Compound	Case	Theory	Si-C bond length of the newly formed bond in the product [Å]	Cl-C bond length of the newly formed bond in the product [Å]
otherwise H-covered 4H-SiC(000-1)	reaction SiHCl3(g) → SiHCl2* + Cl* (dissociative adsorption) at two neighbouring top atoms (bare C and bare C), 0.98 nm² cell	r2SCAN+rVV10	1.86	1.83